Sc-doped layered hexagonal AlN (8.33% of cation sites, layers held flat), Al44Sc4N48 SQS supercell, one configuration, coherent with wurtzite (0001) at -1% biaxial strain
functional: r2SCAN+rVV10
remark: not checked against measurements
lattice constant a: 3.110 Å
lattice constant c: 4.470 Å

cation-codoped polar orthorhombic Hf0.5Zr0.5O2 containing Gd (3.12% of cation sites) and Ta (3.12% of cation sites), unstressed, disorder represented by a single Hf15Zr15GdTaO64 quasirandom cell
functional: PBEsol
remark: not checked against measurements
lattice constant a: 5.249 Å
lattice constant b: 5.042 Å
lattice constant c: 5.064 Å

diamond cubic Si (space group Fd-3m, #227)
functional: PBEsol
lattice constant a: 5.436 Å
expt.: a = 5.431 Å (298 K)

L12 NaPb3
functional: r2SCAN
lattice constant a: 4.895 Å
expt.: a = 4.87 Å (L1_2)

Er-doped polar orthorhombic ZrO2 (Pca2₁) with Er on 6.25% of cation sites and charge-compensating vacancies on 1.56% of O sites, (001) epitaxial film, -2% biaxial strain, alloy modeled by one Zr30Er2O63 SQS
functional: r2SCAN+rVV10
remark: not checked against measurements
lattice constant a: 5.173 Å
lattice constant b: 4.974 Å
lattice constant c: 5.180 Å

polar orthorhombic (Pca21) HfO2 with Cr on 18.8% of the cation sites and compensating vacancies on 4.69% of the O sites, stress-free, one quasi-random Hf26Cr6O61 cell
functional: LDA
remark: not checked against measurements
lattice constant a: 5.112 Å
lattice constant b: 4.959 Å
lattice constant c: 4.975 Å

perovskite polymorph of YScO3, stress-free Pnma crystal, a ≤ b ≤ c along the pseudocubic cell edges
functional: LDA
remark: this method missed its lab check
lattice constant a: 3.887 Å
lattice constant b: 3.887 Å
lattice constant c: 3.890 Å
volume per formula unit: 58.68 Å³

TiTaN2 (space group I41/amd, #141), alloy with an ordered atomic arrangement
functional: r2SCAN
lattice constant a: 4.319 Å
lattice constant c: 8.647 Å